Simulation summary

Q: What does r2SCAN give for ZnNiBe6(11-20) surface (space group R-3m) (d_slab = 5.5 Å)?
A: The work function is 5.0 eV.

Task: estimate the PBEsol result for Ta2ZrSi2(101) surface (space group P4/mbm) (d_slab = 9.3 Å).
Answer: work function 3.9 eV